Calculated properties

crystal & space group & theory & remark & ω_max(Γ) [cm⁻¹] \\
\hline
nickeline (AsNi) & P6_3/mmc, No. 194 & CHGNet 0.3.0 (machine-learned potential) & without LO-TO splitting & 194 \\